Simulation summary

r2SCAN+U run on Sr₆Y₃Cu₈FeO₂₂ (P2/m, #10) finished: formation energy = -2.19 eV per atom
r²SCAN run on MgGa₅ (P6̄2m, #189) finished: plasma frequency = 10.13 eV, rms Fermi velocity = 13.5 ×10⁵ m/s, resistivity times mean free path = 6.77 ×10⁻¹⁶ Ω m², lowest plasma frequency = 9.88 eV, highest plasma frequency = 10.61 eV, resistivity times mean free path along best axis = 6.22 ×10⁻¹⁶ Ω m²
r²SCAN run on Ba₈PdPt₂Au (P2/m, #10) finished: elastic constant (C11) = 27.9 GPa, elastic constant (C12) = 14.3 GPa, elastic constant (C13) = 19.1 GPa, elastic constant (C22) = 35.9 GPa, elastic constant (C23) = 18.0 GPa, elastic constant (C33) = 28.5 GPa
r²SCAN run on Ba₃Pt₇In₂ (R3̄m, #166) finished: resistivity times mean free path along worst axis = 29.4 ×10⁻¹⁶ Ω m²
r²SCAN run on BaCaGa₂Al₂ (P3̄m1, #164) finished: quadrupole coupling size (Ca) = 0.134 MHz, highest NQR line (Ca) = 0.029 MHz, field gradient Vzz (Ga) = 6.07 ×10²¹ V/m², field gradient's asymmetry (Ga) = 0.00, quadrupole coupling size (Ga) = 25.1 MHz, highest NQR line (Ga) = 12.6 MHz
HSE run on In₂BiTe (Cmcm, #63) finished: computed band gap with spin-orbit coupling = 0.00 eV
r²SCAN run on CaCo2AsP (I4mm) finished: states at the Fermi level per eV per atom of its element (Ca 3d) = 0.26, states at the Fermi level per eV per atom of its element (Co 3d) = 0.61, states at the Fermi level per eV per atom of its element (As 4s) = 0.026, states at the Fermi level per eV per atom of its element (As 4p) = 0.25, states at the Fermi level per eV per atom of its element (P 3p) = 0.21
r²SCAN run on Mg₃In₄Sn₄ (C2/m, #12) finished: mean Bader charge (Mg) = 1.46 e, mean Bader charge (In) = -0.21 e, mean Bader charge (Sn) = -0.89 e
r²SCAN run on Y₂Ru₃Al (R3̄m, #166) finished: states at the Fermi level = 0.60 per eV per atom
r²SCAN run on SrGa3Ge (I4mm) finished: wavelength (dip in reflectance) = 690 nm, reflectance (dip in reflectance) = 59 %
r2SCAN+rVV10 run on La₃AsNS (P2₁/m, #11) finished: computed band gap = 0.00 eV
r²SCAN run on Y₃MoB₇ (Cmcm, #63) finished: interband ε2 (3 eV) = 13, interband ε2 (5 eV) = 9.2